Computed values

At the r²SCAN level, a N_i⁰ center in Hf5NiSb3 (hafnium nickel antimonide) in P6_3/mcm, #193 (36-atom supercell) shows a maximum host-atom displacement of 0.387 angstrom.
According to r²SCAN, a Xe_i⁰ center in As2CdGeRb in P-1, #2 (40-atom supercell) has a maximum host-atom displacement of 1.152 angstrom.
At the r²SCAN level, a Cl_i⁰ center in BaZnCl4 (barium zinc chloride) in Pbcn, #60 (24-atom supercell) shows a maximum host-atom displacement of 2.075 angstrom.
According to GGA-PBEsol, a N_i⁰ center in Ba3Ge2Te6 in I4/mmm, #139 (33-atom supercell) has a maximum host-atom displacement of 1.032 angstrom.
At the r²SCAN level, a V_Sb⁰ center (next to 2 Co) in Co3AuSb12 (cobalt gold antimonide) in R-3, #148 (32-atom supercell) shows a maximum host-atom displacement of 0.305 angstrom.
At the HSE level, a Se_i⁰ center in CdZnSe2 (cadmium zinc selenide) in I-42d, #122 (32-atom supercell) shows a maximum host-atom displacement of 1.127 angstrom.
According to r²SCAN, a Rb_i⁰ center in RbCaVCl6 (rubidium calcium vanadium chloride) in P312, #149 (27-atom supercell) has a maximum host-atom displacement of 0.322 angstrom.
According to r2SCAN+D3(BJ), a He_i⁰ center in ISSb in C2/m, #12 (36-atom supercell) has a maximum host-atom displacement of 0.222 angstrom.
At the r²SCAN level, a B_i⁰ center in Ag3GaTe4 (silver gallium telluride) in I-42m, #121 (32-atom supercell) shows a maximum host-atom displacement of 1.968 angstrom.
According to r²SCAN, a neutral N interstitial in Ti3In in Fm-3m (32-atom cell) has a maximum host-atom displacement of 0.457 angstrom.
According to r²SCAN, a Mg_i⁰ center in Mg3Si2 (magnesium silicide) in P4/mbm, #127 (40-atom supercell) has a maximum host-atom displacement of 0.747 angstrom.
At the r²SCAN level, a Li_i⁰ center in In2GaN3 (indium gallium nitride) in Cc, #9 (36-atom supercell) shows a maximum host-atom displacement of 0.185 angstrom.
According to r²SCAN, a B_i⁰ center in HfMoN2 (hafnium molybdenum nitride) in P-6m2, #187 (32-atom supercell) has a maximum host-atom displacement of 1.468 angstrom.
At the GGA-PBEsol level, an In_Y⁰ center (14-fold site) in Y6FeIn2 intermetallic in P-62m, #189 (27-atom supercell) shows a maximum host-atom displacement of 0.332 angstrom.
At the r²SCAN level, a N_i⁰ center in BaRh6Ge4 (barium rhodium germanide) in P-6m2, #187 (33-atom supercell) shows a maximum host-atom displacement of 0.321 angstrom.
According to r²SCAN, a V_Sn⁰ center in GeRu2Sn in P4/mmm, #123 (32-atom supercell) has a maximum host-atom displacement of 0.168 angstrom.